- CuNi2AuN (P4/mmm): PBEsol+DMFT highest long-lived on-site d-electron moment in the paramagnetic (PM) phase 0.152 μB, largest instantaneous d-shell magnetic moment 1.041 μB, quasiparticle mass enhancement 1.537
- Ti4SiCN2 (Pmm2): PBEsol+DMFT highest long-lived on-site d-electron moment in the paramagnetic (PM) phase 0.099 μB, largest instantaneous d-shell magnetic moment 1.524 μB, quasiparticle mass enhancement 1.174
- PdCdF6 (R-3): PBEsol+DMFT highest long-lived on-site d-electron moment in the paramagnetic (PM) phase 0.014 μB, largest instantaneous d-shell magnetic moment 1.008 μB
- Mn2WCo3Pt3Ni3 (P-1): PBEsol+DMFT highest long-lived on-site d-electron moment in the paramagnetic (PM) phase 3.718 μB, largest instantaneous d-shell magnetic moment 3.850 μB
- GaVO4 (Cmcm), at the lattice parameters of AlVO4: PBEsol+DMFT highest long-lived on-site d-electron moment in the paramagnetic (PM) phase 0.000 μB, largest instantaneous d-shell magnetic moment 1.474 μB
- BaRuAs (P4/nmm): PBEsol+DMFT highest long-lived on-site d-electron moment in the paramagnetic (PM) phase 0.075 μB, largest instantaneous d-shell magnetic moment 1.452 μB, quasiparticle mass enhancement 1.061
- L10 CoPt (P4/mmm), +2% uniaxial deformation along [001], cell otherwise fixed: PBEsol+DMFT highest long-lived on-site d-electron moment in the paramagnetic (PM) phase 1.511 μB, largest instantaneous d-shell magnetic moment 1.889 μB, quasiparticle mass enhancement 3.696
- Pd3Se2 (R32): PBEsol+DMFT highest long-lived on-site d-electron moment in the paramagnetic (PM) phase 0.030 μB, largest instantaneous d-shell magnetic moment 0.828 μB, quasiparticle mass enhancement 1.084
- HfNiP (P6_3/mmc): PBEsol+DMFT highest long-lived on-site d-electron moment in the paramagnetic (PM) phase 0.052 μB, largest instantaneous d-shell magnetic moment 0.984 μB, quasiparticle mass enhancement 1.083
- TiSn2 (I4/mmm): PBEsol+DMFT highest long-lived on-site d-electron moment in the paramagnetic (PM) phase 0.340 μB, largest instantaneous d-shell magnetic moment 1.717 μB, quasiparticle mass enhancement 1.231
- TaCo2Al (Fm-3m): PBEsol+DMFT highest long-lived on-site d-electron moment in the paramagnetic (PM) phase 0.492 μB, largest instantaneous d-shell magnetic moment 1.457 μB, quasiparticle mass enhancement 1.881
- L21 TaCo2Ga, biaxial ε∥ = -1.2%, (001) plane: PBEsol+DMFT highest long-lived on-site d-electron moment in the paramagnetic (PM) phase 0.476 μB, largest instantaneous d-shell magnetic moment 1.457 μB, quasiparticle mass enhancement 1.845
- RhNiP (P-62m): PBEsol+DMFT highest long-lived on-site d-electron moment in the paramagnetic (PM) phase 0.047 μB, largest instantaneous d-shell magnetic moment 1.180 μB, quasiparticle mass enhancement 1.142
- Ti3PtCo2 (P4/mmm): PBEsol+DMFT highest long-lived on-site d-electron moment in the paramagnetic (PM) phase 0.323 μB, largest instantaneous d-shell magnetic moment 1.634 μB, quasiparticle mass enhancement 1.391
- Ti2AgPdGa2 (P-6m2), pressure: 12 GPa: PBEsol+DMFT highest long-lived on-site d-electron moment in the paramagnetic (PM) phase 0.211 μB, largest instantaneous d-shell magnetic moment 1.647 μB, quasiparticle mass enhancement 1.195
- Co2HfGa (P4/mmm): PBEsol+DMFT highest long-lived on-site d-electron moment in the paramagnetic (PM) phase 0.176 μB, largest instantaneous d-shell magnetic moment 1.420 μB, quasiparticle mass enhancement 1.311
- TiPt2S3Se3 (Cm): PBEsol+DMFT highest long-lived on-site d-electron moment in the paramagnetic (PM) phase 0.000 μB, largest instantaneous d-shell magnetic moment 1.471 μB
- TiPt5 (Cmmm): PBEsol+DMFT highest long-lived on-site d-electron moment in the paramagnetic (PM) phase 0.000 μB, largest instantaneous d-shell magnetic moment 1.546 μB, quasiparticle mass enhancement 1.016
- CoAl2 (Fm-3m), at the lattice parameters of PtAl2: PBEsol+DMFT highest long-lived on-site d-electron moment in the paramagnetic (PM) phase 0.207 μB, largest instantaneous d-shell magnetic moment 1.377 μB, quasiparticle mass enhancement 1.357
- V2MoP3 (R32): PBEsol+DMFT highest long-lived on-site d-electron moment in the paramagnetic (PM) phase 0.172 μB, largest instantaneous d-shell magnetic moment 1.832 μB, quasiparticle mass enhancement 1.208
- SrMgMnPt2 (I-4m2): PBEsol+DMFT (remark: not the ground state) highest long-lived on-site d-electron moment in the paramagnetic (PM) phase 3.859 μB, largest instantaneous d-shell magnetic moment 3.947 μB
- AlB2-type TiB2 (P6/mmm), -2.25% uniaxial strain along [11-20], other dimensions held: PBEsol+DMFT highest long-lived on-site d-electron moment in the paramagnetic (PM) phase 0.058 μB, largest instantaneous d-shell magnetic moment 1.553 μB, quasiparticle mass enhancement 1.084
- Ti3Co4Zn (R-3m): PBEsol+DMFT highest long-lived on-site d-electron moment in the paramagnetic (PM) phase 0.417 μB, largest instantaneous d-shell magnetic moment 1.621 μB, quasiparticle mass enhancement 1.606
- L12 CrPt3 (Pm-3m): PBEsol+DMFT highest long-lived on-site d-electron moment in the paramagnetic (PM) phase 3.533 μB, largest instantaneous d-shell magnetic moment 3.774 μB